First-principles data

When reacted AsH3 (split into As (on Rh) and 3 × H (on Rh)) on bare (111)-oriented rhodium surface (coverage 1.01 per nm²) is calculated with r2SCAN on r2SCAN+rVV10 geometries (remark: other products may be lower), the Φ (with adsorbate) is 5.10 eV.
When CH₃-covered Si-terminated NiSi₂(111) (1.15 nm² cell) is calculated with optB88-vdW//rev-vdW-DF2 (remark: not checked against measurements; may be far too high, as forms that rebuild the surface were set aside), the mean adsorption energy (per adsorbate, negative for favorable adsorption) at a surface density of 10.4 nm⁻² is -1.96 eV.
When surface decomposition of HCHO* to CH₂* + O* on the Al termination of Al₃Ta(110) is calculated with rev-vdW-DF2 (remark: not checked against measurements), the ΔE_rxn (species adsorbed separately) is -1.42 eV.
We ran LAK on r2SCAN geometries on an O atom (bonded to 1 In, 1 Ga and 1 Zn; 3.03 Å from the defect) at an O vacancy holding one H (charge +1; as H on metal; the missing O was bonded to 3 In and 1 Zn; nearest metals In at 2.1 Å, In at 2.3 Å, In at 2.4 Å, Zn at 2.4 Å and Zn at 3.0 Å) in am-InGaZnO₄ (remark: such values missed their lab check; a learned potential made the glass) and found that its oxygen-17 quadrupolar coupling C_Q is -3.93 MHz.